First-principles data

compound, case, functional, remark, result
α-cristobalite SiO2(101) with 4.9 single silanols per nm², "band of the symmetric C-H stretch of CH3 bonded to C (one mode per cell) at the reacting site after the step O-SiMe3* + ZnEt2 → O-ZnEt* + SiMe3Et (earlier: SiMe3(NMe2) binds at O-H and loses NMe2 as HNMe2), 1.6 nm² cell", r²SCAN+rVV10, not checked against measurements; the product may have lower forms, IR intensity per cell with the field normal to the surface 0.1 km/mol
pristine (0001) facet of α-phase Al2O3, "Cl atom (bonded to Al of the surface) of the adsorbed product of the step BCl3 → BCl2* + Cl*, adsorbed at a surface density of 0.73 × 10¹⁴ per cm²", r²SCAN+rVV10, the product may have lower forms, "adsorbate–surface Cl–Al bond length 2.15 Å; height along the surface normal, measured from the adsorbate-free slab's topmost heavy atom 2.6 Å"